Simulation summary

Calculations on NaNpS2 (I41/amd) with r²SCAN yield a net spin moment of 1.0 Bohr magnetons per atom. Calculations on SSc4 (R-3m) with r²SCAN yield a net spin moment of 0.0 Bohr magnetons per atom. Calculations on Co3Fe5 (R-3m) with r²SCAN yield a net spin moment of 2.4 Bohr magnetons per atom. Calculations on CeLi2S4U (P2/m) with r²SCAN yield a net spin moment of 0.5 Bohr magnetons per atom. With r2SCAN+rVV10, we obtain for Ba3Te (R-3m) a net spin moment of 0.0 Bohr magnetons per atom. With r2SCAN+rVV10, we obtain for HfNa2PaTe4 (P2/m) a net spin moment of 0.3 Bohr magnetons per atom. With r2SCAN+U, we obtain for ClH2NpO2 (P21/m) a net spin moment of 0.0 Bohr magnetons per atom. With r2SCAN+rVV10, we obtain for FeNa2S4Sn (I-4) a net spin moment of 0.5 Bohr magnetons per atom. With r²SCAN, we obtain for La2LiPuS5 (Cmc21) a net spin moment of 0.0 Bohr magnetons per atom. Calculations on MnO16P4Sb3 (Pm) with r2SCAN+U yield a net spin moment of 0.2 Bohr magnetons per atom. With r2SCAN+rVV10, we obtain for GeRb2Te4U (P2/m) a net spin moment of 0.0 Bohr magnetons per atom. With r²SCAN, we obtain for Cr2Pt5Al (Pbam) a net spin moment of 0.9 Bohr magnetons per atom. Calculations on Au2MnSn (P4/mmm) with r²SCAN yield a net spin moment of 1.1 Bohr magnetons per atom. With r²SCAN, we obtain for AgBa6Pd (P-31c) a net spin moment of 0.0 Bohr magnetons per atom. With r²SCAN, we obtain for CoIn2 (P4/mmm) a net spin moment of 0.0 Bohr magnetons per atom. Calculations on α′-NaO5V2 with r2SCAN+U yield a net spin moment of 0.0 Bohr magnetons per atom. Calculations on K2EuMgSb2 (Pmc21) with r2SCAN+rVV10 yield a net spin moment of 1.2 Bohr magnetons per atom. With r2SCAN+U, we obtain for B4Cr3O12Pb (R32) a net spin moment of 0.4 Bohr magnetons per atom. Calculations on K4LiO8Pu3 (R-3m) with r²SCAN yield a net spin moment of 0.8 Bohr magnetons per atom. Calculations on Tl2AgCrBr6 (P21/c) with r2SCAN+U+rVV10 yield a net spin moment of 0.0 Bohr magnetons per atom. Calculations on Rb4CaNp3O12 (Im-3m) with r²SCAN yield a net spin moment of 0.0 Bohr magnetons per atom. With r²SCAN, we obtain for Mn3Zr (R-3m) a net spin moment of 0.0 Bohr magnetons per atom. With r²SCAN, we obtain for CrMn2Ni9 (P4/mmm) a net spin moment of 1.2 Bohr magnetons per atom. Calculations on MgMnO12P4 (C2/c) with r2SCAN+U yield a net spin moment of 0.0 Bohr magnetons per atom.